compound, system, functional, remark, binding energy E_b of the carbon 1s level with respect to the vacuum level of the surface without adsorbates (calibrated to one measured line) [eV]
"SiO₂ (amorphous, dried, strained and exposed Si, free OH: 1.4/nm²)", "C atom (in C3H9HfO3; bonded to 3 H and O; C-O 1.45 Å) of reacted Hf(OMe)4 (split into C3H9HfO3 (on O and Si) and CH3O (on Si)), θ = 0.69 nm⁻²", PBEsol ΔSCF on r2SCAN+rVV10 geometries, "its lab check passed, but had no case like this; one small patch, and a learned potential made the glass; the surface is metastable, as it has a lower form; other products may be lower", 292.67